Computed values

We ran r2SCAN with HSE06 band edges on H in an interstitial position (H<sub>i</sub>) in MgTeO<sub>4</sub> [P2/c, #13] (remark: further charges may be stable) and found that its unpaired-spin count for q = +1 is 0.00 and its unpaired-spin count for q = 0 is 1. We ran DFT (r2SCAN) on a (10-11)-oriented hexagonal Laves phase YOs<sub>2</sub> surface (top layer a half layer of Os, then YOs) and found that its scalar surface stress ½ Tr f (positive if tensile) is 2.9 N/m. When a (111)-oriented Mg<sub>6</sub>Ir surface [Cmcm, #63] (top layer Mg, then Mg, Mg, Mg and Ir) is calculated with DFT (r2SCAN), the scalar surface stress ½ Tr f (positive if tensile) is 0.5 N/m. We ran DFT (r2SCAN) on the (10-1) surface of Ca2HfSnN4 [P2/m] (ending in CaHfN2 over N, from the bulk band edges) and found that its EA is 2.1 eV. When substitutional Li on the Ca site (Li<sub>Ca</sub>) in CaO is calculated with r2SCAN with HSE06 band edges (remark: further charges may be stable), the unpaired-spin count for q = 0 is 1 and the unpaired-spin count for q = -1 is 0.00. We ran r2SCAN+rVV10 with HSE06 band edges on N on Te's site in Sb2TeSe2 [R3m] (in the growth that favours it most) and found that its defect formation enthalpy with the Fermi energy at midgap is 2.52 eV. We ran hybrid DFT (HSE06) on C on O's site next to interstitial F in monoclinic HfO2 [P21/c] (remark: C_O–F_i can rearrange into a lower defect; shallow levels aren't counted) and found that its most negative stable charge state is -3 e. We ran hybrid DFT (HSE06) on substitutional N on the O site (N<sub>O</sub>) in Ba<sub>2</sub>Sn<sub>3</sub>O<sub>8</sub> [C2/m, #12] (site 4i at 0.09 0 0.4) and found that its (+3/+2) defect level above the top of the valence band is 0.29 eV, its (+3/+2) defect level below the bottom of the conduction band is 3.58 eV, its (0/-1) defect level above the top of the valence band is 1.96 eV and its (0/-1) defect level below the bottom of the conduction band is 1.90 eV. We ran r2SCAN with HSE06 band edges on Pt vacancy in PtN2 [Pa-3] (remark: further charges may be stable) and found that its emission linewidth at 300 K for electron capture by the 0 charge state is 0.34 eV. When substitutional F on the O site (F<sub>O</sub>) in ScTiSbO<sub>6</sub> [P-31c, #163] (in the growth that favours it most) is calculated with r2SCAN with HSE06 band edges, the formation energy at the VBM for charge state +1 is -2.35 eV, the formation energy at the VBM for charge state 0 is 1.27 eV and the formation energy at the VBM for charge state -1 is 5.08 eV. We ran DFT (r2SCAN) on a (10-11)-oriented CaLa<sub>5</sub>In<sub>3</sub> surface [P-62m, #189] (top layer Ca, then LaIn) and found that its electron work function is 2.9 eV. We ran DFT (r2SCAN) on a (100)-oriented CuAgGa<sub>4</sub> surface [P4/mmm, #123] (top layer a half layer of AgGa<sub>2</sub>, then CuGa<sub>2</sub>) and found that its electron work function is 4.2 eV.